Simulation summary

We ran mBEEF on Pb2TiNbO6 [P4/mmm] and found that its volume is 12.8 Å³/atom.